Compound & Theory & Remark & Reaction energy at infinite separation of the adsorbed species [eV] \\
\hline
decomposition of CH$_2$OH* into HCHO* and H* over Ni/Si-terminated NiSi(010) (lattice constants ordered b < a < c) & r2SCAN+rVV10//rev-vdW-DF2 & not checked against measurements & -0.96 \\